Relaxed structures from a DFT study of these cases:
- bis(acetylacetonato)dicarbonylruthenium adsorbed on TiN(111), with a full layer of O in the places of the next N, and H on one O in three
- the reaction O-H* + Ru(acac)2(CO)2 → O-Ru(acac)(CO)2* + Hacac (Ru(acac)2(CO)2 = bis(acetylacetonato)dicarbonylruthenium) on TiN(111), with a full layer of O in the places of the next N, and H on one O in three
- the reaction Ru(acac)2(CO)2 → Ru(acac)2(CO)* + CO (Ru(acac)2(CO)2 = bis(acetylacetonato)dicarbonylruthenium) on TiN(111), with a full layer of O in the places of the next N, and H on one O in three

They can include metastable forms and reference structures, such as a clean host or a free molecule. Learned potentials proposed many of the starting structures, and made any amorphous part.

A slab (C12H21N63O48RuTi84), relaxed in r2SCAN+rVV10 with the first 84 atoms held:
229
Lattice="13.6884 0 0 -6.8442 11.8545 0 0 0 32.5" pbc="T T F"
O 4.563 0 6
O 1.63 0.564 6
O 12.385 1.129 6
O 9.452 1.694 6
O 6.518 2.258 6
O 3.585 2.822 6
O 0.652 3.387 6
O -2.281 3.952 6
O 8.474 4.516 6
O 5.541 5.08 6
O 2.607 5.645 6
O -0.326 6.21 6
O -3.259 6.774 6
O 7.496 7.338 6
O 4.563 7.903 6
O 1.63 8.468 6
O -1.304 9.032 6
O -4.237 9.596 6
O 6.518 10.161 6
O 3.585 10.726 6
O 0.652 11.29 6
Ti 9.126 0 6.95
Ti 6.192 0.564 6.95
Ti 3.259 1.129 6.95
Ti 0.326 1.694 6.95
Ti 11.081 2.258 6.95
Ti 8.148 2.822 6.95
Ti 5.215 3.387 6.95
Ti 2.281 3.952 6.95
Ti -0.652 4.516 6.95
Ti 10.103 5.08 6.95
Ti 7.17 5.645 6.95
Ti 4.237 6.21 6.95
Ti 1.304 6.774 6.95
Ti -1.63 7.338 6.95
Ti -4.563 7.903 6.95
Ti 6.192 8.468 6.95
Ti 3.259 9.032 6.95
Ti 0.326 9.596 6.95
Ti -2.607 10.161 6.95
Ti -5.541 10.726 6.95
Ti 5.215 11.29 6.95
N 0 0 8.17
N 10.755 0.564 8.17
N 7.822 1.129 8.17
N 4.889 1.694 8.17
N 1.956 2.258 8.17
N -0.978 2.822 8.17
N 9.778 3.387 8.17
N 6.844 3.952 8.17
N 3.911 4.516 8.17
N 0.978 5.08 8.17
N -1.956 5.645 8.17
N 8.8 6.21 8.17
N 5.866 6.774 8.17
N 2.933 7.338 8.17
N 0 7.903 8.17
N -2.933 8.468 8.17
N 7.822 9.032 8.17
N 4.889 9.596 8.17
N 1.956 10.161 8.17
N -0.978 10.726 8.17
N -3.911 11.29 8.17
Ti 4.563 0 9.389
Ti 1.63 0.564 9.389
Ti 12.385 1.129 9.389
Ti 9.452 1.694 9.389
Ti 6.518 2.258 9.389
Ti 3.585 2.822 9.389
Ti 0.652 3.387 9.389
Ti -2.281 3.952 9.389
Ti 8.474 4.516 9.389
Ti 5.541 5.08 9.389
Ti 2.607 5.645 9.389
Ti -0.326 6.21 9.389
Ti -3.259 6.774 9.389
Ti 7.496 7.338 9.389
Ti 4.563 7.903 9.389
Ti 1.63 8.468 9.389
Ti -1.304 9.032 9.389
Ti -4.237 9.596 9.389
Ti 6.518 10.161 9.389
Ti 3.585 10.726 9.389
Ti 0.652 11.29 9.389
N 9.123 0.004 10.613
N 6.196 0.568 10.613
N 3.259 1.126 10.612
N 0.322 1.697 10.613
N 11.084 2.26 10.613
N 8.146 2.82 10.614
N 5.212 3.391 10.613
N 2.286 3.953 10.612
N -0.653 4.512 10.612
N 10.1 5.084 10.613
N 7.173 5.647 10.613
N 4.237 6.206 10.613
N 1.301 6.777 10.612
N -1.626 7.34 10.612
N 9.124 7.899 10.612
N 6.188 8.47 10.613
N 3.263 9.034 10.612
N 0.326 9.594 10.611
N -2.611 10.164 10.612
N -5.538 10.727 10.612
N 5.213 11.287 10.613
Ti -0.001 0.001 11.835
Ti 10.754 0.567 11.836
Ti 4.889 1.698 11.833
Ti 1.955 2.259 11.831
Ti 9.777 3.388 11.836
Ti 6.843 3.953 11.837
Ti 0.977 5.08 11.832
Ti -1.954 5.646 11.834
Ti 5.865 6.775 11.837
Ti 2.935 7.34 11.832
Ti 0.001 7.904 11.849
Ti -2.933 8.468 11.832
Ti 7.821 9.031 11.834
Ti 1.956 10.162 11.834
Ti -0.977 10.728 11.831
Ti 7.823 1.13 11.851
Ti -0.98 2.822 11.851
Ti 3.911 4.518 11.853
Ti 8.799 6.21 11.851
Ti 4.888 9.599 11.851
Ti -3.911 11.291 11.85
N 1.637 0.556 13.065
N 12.387 1.143 13.07
N 9.441 1.691 13.071
N 6.523 2.255 13.072
N 3.59 2.836 13.068
N 0.642 3.382 13.066
N -2.272 3.943 13.069
N 8.478 4.529 13.067
N 5.527 5.076 13.072
N 2.617 5.638 13.065
N -0.325 6.222 13.063
N -3.27 6.771 13.067
N 7.505 7.332 13.066
N 4.564 7.912 13.07
N 1.619 8.466 13.063
N -1.295 9.025 13.064
N -4.235 9.61 13.065
N 6.506 10.158 13.068
N 3.594 10.719 13.069
N 0.654 11.306 13.066
N -2.291 11.851 13.063
Ti 6.112 0.542 14.25
Ti 3.271 1.205 14.24
Ti 8.163 2.904 14.25
Ti -0.635 4.596 14.246
Ti 10.165 5.028 14.249
Ti 7.097 5.621 14.242
Ti 1.36 6.723 14.232
Ti -1.706 7.312 14.248
Ti -4.547 7.985 14.247
Ti 6.252 8.415 14.247
Ti 3.181 9.005 14.248
Ti 0.34 9.681 14.242
Ti -2.547 10.109 14.247
Ti 5.23 11.372 14.25
Ti 0.39 1.643 14.251
Ti 11.005 2.233 14.256
Ti 5.269 3.343 14.272
Ti 2.214 3.924 14.251
Ti 4.251 6.28 14.261
Ti -5.618 10.699 14.254
Ti 2.343 11.803 14.252
O 0 0.001 15.27
O 10.755 0.564 15.273
O 4.887 1.695 15.266
O 1.959 2.256 15.272
O 9.776 3.39 15.274
O 6.847 3.954 15.267
O 0.978 5.075 15.258
O -1.95 5.646 15.272
O 5.868 6.776 15.275
O 2.93 7.339 15.269
O -2.932 8.468 15.266
O 7.821 9.029 15.269
O 1.954 10.16 15.269
O -0.978 10.728 15.265
O 7.818 1.131 15.383
O -0.97 2.826 15.386
O 3.896 4.519 15.401
O 8.805 6.213 15.379
O 0.002 7.911 15.374
O 4.887 9.597 15.381
O -3.913 11.284 15.354
H 7.805 1.136 16.345
H -0.93 2.838 16.348
H 8.816 6.218 16.341
H 0.011 7.948 16.335
H 4.888 9.598 16.343
H -3.844 11.347 16.315
H 3.781 4.51 16.37
H 2.018 6.514 17.172
H 6.721 6.073 17.343
H 0.308 6.216 17.621
H 7.652 4.618 17.703
O 3.818 0.459 17.772
C 1.346 6.162 17.951
O 2.887 4.386 18.156
C 7.124 5.456 18.155
C 3.843 1.493 18.274
C 1.688 4.77 18.38
O 5.506 3.826 18.584
H 7.792 6.067 18.762
H 1.463 6.805 18.83
C 5.963 4.953 18.962
C 0.712 4.029 19.055
H -0.286 4.448 19.058
Ru 3.817 2.983 19.376
C 0.901 2.87 19.815
H -0.388 1.192 19.977
C 5.479 5.757 20.004
O 2.01 2.313 20.1
H 6.022 6.675 20.185
H -1.213 2.74 20.252
C -0.292 2.186 20.419
C 4.765 1.966 20.6
O 3.589 4.511 20.747
C 4.365 5.52 20.812
O 5.357 1.35 21.364
H -0.131 2.049 21.488
H 2.971 6.855 21.704
C 3.996 6.518 21.871
H 4.663 7.377 21.884
H 4.014 6.028 22.846

A slab (C7H13N63O46RuTi84), relaxed in r2SCAN+rVV10 with the first 84 atoms held:
214
Lattice="13.6884 0 0 -6.8442 11.8545 0 0 0 32.5" pbc="T T F"
O 4.563 0 6
O 1.629 0.565 6
O 12.385 1.129 6
O 9.452 1.694 6
O 6.518 2.258 6
O 3.585 2.823 6
O 0.652 3.387 6
O -2.281 3.952 6
O 8.474 4.516 6
O 5.541 5.081 6
O 2.607 5.645 6
O -0.326 6.21 6
O -3.259 6.774 6
O 7.496 7.339 6
O 4.563 7.903 6
O 1.63 8.467 6
O -1.304 9.032 6
O -4.237 9.597 6
O 6.518 10.161 6
O 3.585 10.726 6
O 0.652 11.29 6
Ti 9.126 0 6.95
Ti 6.192 0.565 6.95
Ti 3.259 1.129 6.95
Ti 0.326 1.694 6.95
Ti 11.081 2.258 6.95
Ti 8.148 2.823 6.95
Ti 5.215 3.387 6.95
Ti 2.281 3.952 6.95
Ti -0.652 4.516 6.95
Ti 10.103 5.081 6.95
Ti 7.17 5.645 6.95
Ti 4.237 6.21 6.95
Ti 1.304 6.774 6.95
Ti -1.63 7.339 6.95
Ti -4.563 7.903 6.95
Ti 6.192 8.467 6.95
Ti 3.259 9.032 6.95
Ti 0.326 9.597 6.95
Ti -2.607 10.161 6.95
Ti -5.541 10.726 6.95
Ti 5.215 11.29 6.95
N 0 0 8.17
N 10.755 0.565 8.17
N 7.822 1.129 8.17
N 4.889 1.694 8.17
N 1.956 2.258 8.17
N -0.978 2.823 8.17
N 9.777 3.387 8.17
N 6.844 3.952 8.17
N 3.911 4.516 8.17
N 0.978 5.081 8.17
N -1.956 5.645 8.17
N 8.8 6.21 8.17
N 5.866 6.774 8.17
N 2.933 7.339 8.17
N 0 7.903 8.17
N -2.933 8.467 8.17
N 7.822 9.032 8.17
N 4.889 9.597 8.17
N 1.956 10.161 8.17
N -0.978 10.726 8.17
N -3.911 11.29 8.17
Ti 4.563 0 9.389
Ti 1.629 0.565 9.389
Ti 12.385 1.129 9.389
Ti 9.452 1.694 9.389
Ti 6.518 2.258 9.389
Ti 3.585 2.823 9.389
Ti 0.652 3.387 9.389
Ti -2.281 3.952 9.389
Ti 8.474 4.516 9.389
Ti 5.541 5.081 9.389
Ti 2.607 5.645 9.389
Ti -0.326 6.21 9.389
Ti -3.259 6.774 9.389
Ti 7.496 7.339 9.389
Ti 4.563 7.903 9.389
Ti 1.63 8.467 9.389
Ti -1.304 9.032 9.389
Ti -4.237 9.597 9.389
Ti 6.518 10.161 9.389
Ti 3.585 10.726 9.389
Ti 0.652 11.29 9.389
N 9.125 0.001 10.615
N 6.197 0.567 10.611
N 3.259 1.127 10.611
N 0.322 1.697 10.613
N 11.086 2.263 10.613
N 8.146 2.821 10.613
N 5.21 3.39 10.61
N 2.284 3.953 10.612
N -0.651 4.517 10.61
N 10.102 5.081 10.612
N 7.174 5.646 10.61
N 4.235 6.208 10.613
N 1.3 6.778 10.616
N -1.631 7.339 10.611
N 9.127 7.898 10.611
N 6.19 8.471 10.611
N 3.261 9.034 10.61
N 0.323 9.592 10.612
N -2.61 10.165 10.613
N -5.538 10.727 10.614
N 5.214 11.287 10.611
Ti -0.001 0.008 11.828
Ti 10.76 0.577 11.824
Ti 7.827 1.129 11.85
Ti 4.889 1.692 11.831
Ti 1.955 2.258 11.836
Ti -0.974 2.836 11.838
Ti 9.778 3.384 11.838
Ti 6.84 3.956 11.834
Ti 0.976 5.078 11.837
Ti -1.956 5.644 11.838
Ti 8.798 6.207 11.845
Ti 5.87 6.77 11.82
Ti 2.929 7.341 11.831
Ti -0.012 7.9 11.837
Ti -2.933 8.47 11.836
Ti 7.826 9.025 11.826
Ti 4.888 9.597 11.85
Ti 1.944 10.157 11.825
Ti -0.976 10.728 11.837
Ti -3.914 11.293 11.847
Ti 3.912 4.523 11.854
N 1.639 0.555 13.066
N 12.381 1.121 13.072
N 9.439 1.691 13.067
N 6.528 2.25 13.065
N 3.584 2.836 13.065
N 0.641 3.383 13.069
N -2.274 3.944 13.069
N 8.48 4.528 13.061
N 5.531 5.08 13.059
N 2.613 5.637 13.065
N -0.319 6.226 13.068
N -3.273 6.771 13.066
N 7.491 7.342 13.066
N 4.56 7.912 13.058
N 1.636 8.47 13.071
N -1.29 9.023 13.066
N -4.235 9.607 13.064
N 6.507 10.167 13.058
N 3.592 10.722 13.061
N 0.654 11.304 13.064
N -2.294 11.851 13.067
Ti 6.118 0.538 14.249
Ti 3.272 1.208 14.249
Ti 0.381 1.644 14.236
Ti 11.009 2.231 14.241
Ti 5.266 3.346 14.24
Ti -0.637 4.593 14.248
Ti 7.114 5.624 14.226
Ti 4.248 6.266 14.233
Ti 1.373 6.73 14.249
Ti 0.345 9.674 14.242
Ti -2.547 10.11 14.249
Ti -5.614 10.694 14.244
Ti 2.34 11.806 14.237
Ti 8.156 2.909 14.251
Ti 2.209 3.927 14.271
Ti 10.159 5.043 14.261
Ti -1.702 7.315 14.251
Ti -4.55 7.972 14.254
Ti 6.203 8.466 14.268
Ti 3.255 9.028 14.333
Ti 5.219 11.293 14.341
O 7.828 9.024 15.247
O 4.88 9.594 15.245
O 13.685 0.001 15.256
O 10.761 0.566 15.261
O 4.891 1.696 15.264
O 1.954 2.253 15.266
O 9.776 3.386 15.268
O 6.839 3.958 15.259
O 3.903 4.513 15.337
O 0.979 5.087 15.263
O -1.953 5.645 15.267
O 2.939 7.351 15.269
O -2.935 8.47 15.26
O 1.957 10.157 15.258
O -0.974 10.726 15.263
O 7.823 1.133 15.381
O -0.977 2.822 15.381
O 8.799 6.22 15.354
O 5.879 6.774 15.36
O 0.002 7.905 15.38
O -3.916 11.288 15.382
H 7.831 1.13 16.344
H -0.963 2.801 16.343
H 4.114 4.629 16.309
H 8.587 6.216 16.324
H 0.013 7.907 16.343
H -3.951 11.268 16.344
H 4.477 2.335 17.435
H 9.679 4.108 17.511
Ru 5.745 6.979 17.52
O 4.983 4.997 17.567
C 6.298 8.737 17.647
O 7.671 5.99 17.689
O 6.647 9.811 17.867
C 5.512 4.014 18.2
C 7.85 4.86 18.259
C 4.619 2.832 18.402
C 9.283 4.472 18.466
C 6.838 3.968 18.633
H 3.64 3.164 18.75
H 9.868 5.343 18.762
H 5.042 2.115 19.103
H 7.144 3.081 19.17
H 9.386 3.679 19.205
C 5.325 7.136 19.298
O 5.057 7.216 20.416

A slab (C7H13N63O46RuTi84, net moment 1 μB), relaxed in r2SCAN+rVV10 with the first 84 atoms held:
214
Lattice="13.6884 0 0 -6.8442 11.8545 0 0 0 32.5" pbc="T T F"
O 4.563 0 6
O 1.629 0.565 6
O 12.385 1.129 6
O 9.452 1.694 6
O 6.518 2.258 6
O 3.585 2.823 6
O 0.652 3.387 6
O -2.281 3.952 6
O 8.474 4.516 6
O 5.541 5.081 6
O 2.607 5.645 6
O -0.326 6.21 6
O -3.259 6.774 6
O 7.496 7.339 6
O 4.563 7.903 6
O 1.63 8.467 6
O -1.304 9.032 6
O -4.237 9.597 6
O 6.518 10.161 6
O 3.585 10.726 6
O 0.652 11.29 6
Ti 9.126 0 6.95
Ti 6.192 0.565 6.95
Ti 3.259 1.129 6.95
Ti 0.326 1.694 6.95
Ti 11.081 2.258 6.95
Ti 8.148 2.823 6.95
Ti 5.215 3.387 6.95
Ti 2.281 3.952 6.95
Ti -0.652 4.516 6.95
Ti 10.103 5.081 6.95
Ti 7.17 5.645 6.95
Ti 4.237 6.21 6.95
Ti 1.304 6.774 6.95
Ti -1.63 7.339 6.95
Ti -4.563 7.903 6.95
Ti 6.192 8.467 6.95
Ti 3.259 9.032 6.95
Ti 0.326 9.597 6.95
Ti -2.607 10.161 6.95
Ti -5.541 10.726 6.95
Ti 5.215 11.29 6.95
N 0 0 8.17
N 10.755 0.565 8.17
N 7.822 1.129 8.17
N 4.889 1.694 8.17
N 1.956 2.258 8.17
N -0.978 2.823 8.17
N 9.777 3.387 8.17
N 6.844 3.952 8.17
N 3.911 4.516 8.17
N 0.978 5.081 8.17
N -1.956 5.645 8.17
N 8.8 6.21 8.17
N 5.866 6.774 8.17
N 2.933 7.339 8.17
N 0 7.903 8.17
N -2.933 8.467 8.17
N 7.822 9.032 8.17
N 4.889 9.597 8.17
N 1.956 10.161 8.17
N -0.978 10.726 8.17
N -3.911 11.29 8.17
Ti 4.563 0 9.389
Ti 1.629 0.565 9.389
Ti 12.385 1.129 9.389
Ti 9.452 1.694 9.389
Ti 6.518 2.258 9.389
Ti 3.585 2.823 9.389
Ti 0.652 3.387 9.389
Ti -2.281 3.952 9.389
Ti 8.474 4.516 9.389
Ti 5.541 5.081 9.389
Ti 2.607 5.645 9.389
Ti -0.326 6.21 9.389
Ti -3.259 6.774 9.389
Ti 7.496 7.339 9.389
Ti 4.563 7.903 9.389
Ti 1.63 8.467 9.389
Ti -1.304 9.032 9.389
Ti -4.237 9.597 9.389
Ti 6.518 10.161 9.389
Ti 3.585 10.726 9.389
Ti 0.652 11.29 9.389
N 9.125 0.001 10.615
N 6.197 0.566 10.611
N 3.259 1.126 10.611
N 0.322 1.697 10.613
N 11.086 2.263 10.612
N 8.146 2.82 10.613
N 5.21 3.39 10.61
N 2.284 3.953 10.612
N -0.65 4.518 10.611
N 10.102 5.081 10.612
N 7.174 5.647 10.61
N 4.235 6.208 10.613
N 1.3 6.778 10.615
N -1.631 7.339 10.611
N 9.127 7.898 10.611
N 6.19 8.471 10.611
N 3.261 9.034 10.609
N 0.323 9.592 10.612
N -2.61 10.164 10.613
N -5.538 10.726 10.614
N 5.214 11.287 10.61
Ti 0 0.007 11.829
Ti 10.76 0.577 11.823
Ti 7.827 1.128 11.849
Ti 4.889 1.692 11.831
Ti 1.955 2.259 11.835
Ti -0.975 2.835 11.835
Ti 9.779 3.384 11.836
Ti 6.84 3.956 11.833
Ti 0.978 5.079 11.839
Ti -1.956 5.644 11.838
Ti 8.799 6.207 11.845
Ti 5.871 6.77 11.821
Ti 2.93 7.341 11.83
Ti -0.012 7.9 11.836
Ti -2.933 8.47 11.837
Ti 7.827 9.024 11.827
Ti 1.944 10.157 11.824
Ti -0.976 10.728 11.837
Ti -3.914 11.294 11.846
Ti 3.912 4.523 11.853
Ti 4.888 9.596 11.85
N 1.64 0.555 13.066
N 12.382 1.122 13.071
N 9.439 1.691 13.065
N 6.528 2.251 13.064
N 3.584 2.836 13.065
N 0.643 3.384 13.07
N -2.274 3.943 13.068
N 8.479 4.528 13.06
N 5.534 5.08 13.058
N 2.612 5.635 13.063
N -0.32 6.226 13.067
N -3.273 6.771 13.066
N 7.491 7.342 13.068
N 4.56 7.912 13.059
N 1.637 8.471 13.072
N -1.29 9.023 13.066
N -4.235 9.606 13.066
N 6.507 10.167 13.058
N 3.592 10.721 13.062
N 0.654 11.304 13.064
N -2.295 11.85 13.067
Ti 6.118 0.539 14.249
Ti 3.273 1.207 14.249
Ti 0.382 1.645 14.237
Ti 11.01 2.232 14.24
Ti 8.156 2.908 14.249
Ti 5.265 3.348 14.241
Ti -0.637 4.592 14.248
Ti 7.115 5.626 14.232
Ti 4.244 6.265 14.227
Ti 1.371 6.729 14.247
Ti 0.345 9.674 14.242
Ti -2.548 10.11 14.25
Ti -5.614 10.694 14.245
Ti 2.34 11.807 14.238
Ti 2.215 3.93 14.276
Ti 10.156 5.045 14.261
Ti -1.702 7.314 14.252
Ti -4.551 7.967 14.261
Ti 6.203 8.469 14.271
Ti 3.254 9.028 14.337
Ti 5.22 11.295 14.341
O 7.827 9.024 15.247
O 4.88 9.598 15.241
O -0.003 0.003 15.254
O 10.761 0.567 15.259
O 4.891 1.697 15.262
O 1.954 2.253 15.265
O 9.776 3.385 15.264
O 6.841 3.955 15.254
O 3.91 4.517 15.343
O 0.978 5.087 15.263
O -1.953 5.644 15.265
O 2.937 7.347 15.264
O -2.934 8.47 15.26
O 1.957 10.157 15.258
O -0.974 10.726 15.262
O 7.823 1.133 15.38
O -0.977 2.822 15.38
O 8.801 6.214 15.354
O 5.869 6.776 15.351
O 0.002 7.904 15.38
O -3.916 11.289 15.382
H 7.827 1.139 16.344
H -0.964 2.801 16.343
H 4.145 4.632 16.316
H 8.587 6.165 16.335
H 0.014 7.905 16.343
H -3.952 11.268 16.345
H 4.415 2.354 17.449
H 9.724 3.999 17.517
Ru 5.761 6.98 17.543
O 5.016 4.98 17.561
O 7.739 5.896 17.654
C 6.298 8.739 17.67
O 6.635 9.821 17.876
C 5.533 3.989 18.198
C 7.897 4.778 18.242
C 4.613 2.829 18.416
C 9.317 4.354 18.471
C 6.857 3.916 18.626
H 3.66 3.185 18.81
H 9.912 5.21 18.787
H 5.039 2.087 19.088
H 7.139 3.029 19.176
H 9.395 3.55 19.2
C 5.394 7.122 19.328
O 5.155 7.203 20.454

A slab (C7H13N63O46RuTi84, net moment 0.9 μB), relaxed in r2SCAN+rVV10 with the first 84 atoms held:
214
Lattice="13.6884 0 0 -6.8442 11.8545 0 0 0 32.5" pbc="T T F"
O 4.563 0 6
O 1.63 0.564 6
O 12.385 1.129 6
O 9.452 1.694 6
O 6.518 2.258 6
O 3.585 2.822 6
O 0.652 3.387 6
O -2.281 3.952 6
O 8.474 4.516 6
O 5.541 5.08 6
O 2.607 5.645 6
O -0.326 6.21 6
O -3.259 6.774 6
O 7.496 7.338 6
O 4.563 7.903 6
O 1.63 8.468 6
O -1.304 9.032 6
O -4.237 9.596 6
O 6.518 10.161 6
O 3.585 10.726 6
O 0.652 11.29 6
Ti 9.126 0 6.95
Ti 6.192 0.564 6.95
Ti 3.259 1.129 6.95
Ti 0.326 1.694 6.95
Ti 11.081 2.258 6.95
Ti 8.148 2.822 6.95
Ti 5.215 3.387 6.95
Ti 2.281 3.952 6.95
Ti -0.652 4.516 6.95
Ti 10.103 5.08 6.95
Ti 7.17 5.645 6.95
Ti 4.237 6.21 6.95
Ti 1.304 6.774 6.95
Ti -1.63 7.338 6.95
Ti -4.563 7.903 6.95
Ti 6.192 8.468 6.95
Ti 3.259 9.032 6.95
Ti 0.326 9.596 6.95
Ti -2.607 10.161 6.95
Ti -5.541 10.726 6.95
Ti 5.215 11.29 6.95
N 0 0 8.169
N 10.755 0.564 8.169
N 7.822 1.129 8.169
N 4.889 1.694 8.169
N 1.956 2.258 8.169
N -0.978 2.822 8.169
N 9.778 3.387 8.169
N 6.844 3.952 8.169
N 3.911 4.516 8.169
N 0.978 5.08 8.169
N -1.956 5.645 8.169
N 8.8 6.21 8.169
N 5.866 6.774 8.169
N 2.933 7.338 8.169
N 0 7.903 8.169
N -2.933 8.468 8.169
N 7.822 9.032 8.169
N 4.889 9.596 8.169
N 1.956 10.161 8.169
N -0.978 10.726 8.169
N -3.911 11.29 8.169
Ti 4.563 0 9.389
Ti 1.63 0.564 9.389
Ti 12.385 1.129 9.389
Ti 9.452 1.694 9.389
Ti 6.518 2.258 9.389
Ti 3.585 2.822 9.389
Ti 0.652 3.387 9.389
Ti -2.281 3.952 9.389
Ti 8.474 4.516 9.389
Ti 5.541 5.08 9.389
Ti 2.607 5.645 9.389
Ti -0.326 6.21 9.389
Ti -3.259 6.774 9.389
Ti 7.496 7.338 9.389
Ti 4.563 7.903 9.389
Ti 1.63 8.468 9.389
Ti -1.304 9.032 9.389
Ti -4.237 9.596 9.389
Ti 6.518 10.161 9.389
Ti 3.585 10.726 9.389
Ti 0.652 11.29 9.389
N 9.125 0.002 10.614
N 6.196 0.567 10.612
N 3.259 1.126 10.612
N 0.323 1.697 10.613
N 11.087 2.262 10.613
N 8.146 2.82 10.612
N 5.21 3.389 10.61
N 2.284 3.952 10.612
N -0.65 4.517 10.611
N 10.103 5.081 10.611
N 7.175 5.646 10.61
N 4.236 6.207 10.612
N 1.299 6.778 10.614
N -1.631 7.339 10.611
N 9.127 7.898 10.611
N 6.19 8.471 10.61
N 3.262 9.034 10.609
N 0.323 9.592 10.612
N -2.61 10.164 10.613
N -5.538 10.727 10.614
N 5.214 11.288 10.61
Ti 0 0.008 11.829
Ti 10.76 0.576 11.825
Ti 7.826 1.128 11.849
Ti 4.889 1.693 11.834
Ti 1.956 2.258 11.838
Ti -0.975 2.834 11.837
Ti 9.778 3.384 11.836
Ti 6.84 3.954 11.833
Ti 0.978 5.078 11.838
Ti -1.956 5.645 11.839
Ti 8.802 6.206 11.841
Ti 5.872 6.77 11.819
Ti 2.928 7.34 11.826
Ti -0.011 7.901 11.836
Ti -2.933 8.47 11.838
Ti 7.827 9.025 11.826
Ti 4.889 9.597 11.849
Ti 1.945 10.158 11.825
Ti -0.976 10.729 11.837
Ti -3.914 11.293 11.848
Ti 3.912 4.521 11.85
N 1.64 0.556 13.067
N 12.383 1.122 13.072
N 9.439 1.691 13.065
N 6.527 2.251 13.066
N 3.585 2.837 13.068
N 0.642 3.383 13.07
N -2.273 3.943 13.068
N 8.479 4.529 13.059
N 5.532 5.077 13.056
N 2.613 5.634 13.062
N -0.321 6.225 13.066
N -3.273 6.772 13.067
N 7.491 7.344 13.066
N 4.562 7.913 13.057
N 1.637 8.471 13.069
N -1.29 9.023 13.067
N -4.235 9.607 13.066
N 6.508 10.164 13.059
N 3.593 10.72 13.062
N 0.654 11.305 13.065
N -2.295 11.85 13.068
Ti 6.118 0.539 14.25
Ti 0.382 1.643 14.24
Ti 11.01 2.231 14.24
Ti 8.156 2.907 14.248
Ti 5.267 3.348 14.246
Ti -0.636 4.593 14.249
Ti 7.111 5.628 14.227
Ti 4.249 6.269 14.225
Ti 1.367 6.729 14.241
Ti 0.345 9.674 14.242
Ti -5.614 10.695 14.244
Ti 2.341 11.807 14.239
Ti 3.272 1.207 14.251
Ti 2.214 3.93 14.274
Ti 10.157 5.043 14.257
Ti -1.702 7.314 14.255
Ti -4.55 7.97 14.255
Ti 6.2 8.465 14.29
Ti 3.252 9.031 14.332
Ti -2.547 10.109 14.251
Ti 5.218 11.296 14.336
O 2.935 7.341 15.247
O 7.824 9.023 15.248
O 4.884 9.595 15.248
O 13.685 0.002 15.258
O 10.76 0.567 15.261
O 4.891 1.697 15.265
O 1.954 2.255 15.268
O 9.776 3.385 15.264
O 6.842 3.96 15.257
O 0.978 5.088 15.263
O -1.954 5.643 15.266
O 5.868 6.772 15.314
O -2.935 8.469 15.262
O 1.958 10.157 15.257
O -0.973 10.726 15.263
O 7.823 1.133 15.381
O -0.977 2.822 15.381
O 3.915 4.526 15.362
O 8.795 6.215 15.361
O 0.006 7.905 15.38
O -3.916 11.287 15.383
H 7.829 1.134 16.344
H -0.965 2.804 16.344
H 4.092 4.644 16.332
H 8.591 6.186 16.332
H 0.041 7.911 16.343
H -3.955 11.262 16.346
H 4.421 2.324 17.422
H 9.713 4.072 17.43
O 4.972 4.99 17.715
O 7.677 5.894 17.717
Ru 5.827 6.928 17.652
C 4.21 7.787 17.866
C 6.608 8.584 17.878
O 3.215 8.325 18.083
O 7.085 9.608 18.103
C 5.514 3.946 18.23
C 7.871 4.735 18.231
C 4.6 2.775 18.405
C 9.305 4.347 18.409
C 6.863 3.831 18.575
H 3.639 3.11 18.797
H 9.876 5.198 18.782
H 7.172 2.906 19.041
H 5.028 2.016 19.057
H 9.417 3.496 19.078
